r2SCAN gives tetragonal Fe$_2$CuNaS$_4$ (space group I$\bar{4}$, No. 82) a total magnetic moment per atom of 0.00 μB/atom. r2SCAN+U+rVV10 predicts that monoclinic WNbCl$_6$ (space group C2, No. 5) has a total magnetic moment per atom of 0.00 μB/atom. r2SCAN gives rhombohedral calcium carbonate (space group R32, No. 155) a total magnetic moment per atom of 0.00 μB/atom. PBE gives TiNb2 (space group P4/mmm) a total magnetic moment per atom of 0.00 μB/atom. r2SCAN predicts that ZrCoPb (space group P-62m) has a total magnetic moment per atom of 0.00 μB/atom. r2SCAN gives monoclinic Pb$_3$Pd$_5$ (space group C2/c, No. 15) a total magnetic moment per atom of 0.00 μB/atom. r2SCAN predicts that tetragonal BiCu$_2$MgY$_4$ (space group I4/mcm, No. 140) has a total magnetic moment per atom of 0.00 μB/atom. r2SCAN predicts that La2YMnO6 (space group P21/c) (remark: the magnetic order is undecided) has a total magnetic moment per atom of 0.40 μB/atom. PBE predicts that full-Heusler BiAuSr$_2$ has a total magnetic moment per atom of 0.00 μB/atom. r2SCAN+rVV10 predicts that Ba2Cd2P2Te (space group R-3m) has a total magnetic moment per atom of 0.00 μB/atom. r2SCAN gives rhombohedral TaRhHg$_2$O$_6$ (space group R$\bar{3}$, No. 148) a total magnetic moment per atom of 0.00 μB/atom. r2SCAN+rVV10 gives trigonal Ca$_2$FeC$_6$N$_6$ (space group P$\bar{3}$1m, No. 162) a total magnetic moment per atom of 0.00 μB/atom.